First-principles data

Within DFT-r2SCAN, an In atom (with a share of the trapped electrons; neighbours O at 2.11, 2.18 and 2.23 Å; nearest metal In at 2.80 Å; 3.6 Å from the defect) at interstitial H (charge -1; as a hydroxyl; nearest metals Ga at 2.3 Å, Ga at 2.8 Å, In at 3.3 Å, In at 3.3 Å and In at 3.6 Å) in amorphous InGaZnO4 generated with a cooling rate of 270 K/ps (remark: such values missed their lab check, which had only other elements; a learned potential made the glass; metals trap two of the electrons, and in HSE06 such forms are almost never as stable as charge +1) is found to have a nuclear quadrupole interaction constant C_Q(¹¹⁵In) of -293 MHz and an asymmetry parameter η of the electric field gradient tensor of 0.27.